First-principles data

According to DFT-PBEsol, a (10-10) film of WCr2 (about 8 Å thick, with V for the outermost Cr) has a WF of 4.49 eV.
At the DFT-HSE06 level, a Mg6MnGa2(10-10) slab in #189 (6.9-Å-thick slab) (remark: not the ground state) shows a WF of 3.77 eV.
According to DFT (LDA), a NiAl4(110) slab in #139 (7.8-Å-thick slab) has a WF of 4.57 eV.
According to DFT-r2SCAN, the (010) surface of Ti3Nb in Amm2 (9.5 Å film) has a WF of 3.28 eV.
At the DFT-PBEsol level, a SmCoSb2(100) slab in #129 (6.4-Å-thick slab) shows a WF of 3.65 eV.
At the DFT-PBEsol level, a ScRhAs(10-10) slab in #189 (22.7-Å-thick slab) shows a WF of 3.55 eV.
According to GAM, a Ru5Ni3(11-20) slab in #187 (4.0-Å-thick slab) has a WF of 4.27 eV.
At the DFT-r2SCAN level, the (110) surface of MoRu2Al in P4/mmm (6.3 Å film) shows a WF of 4.80 eV.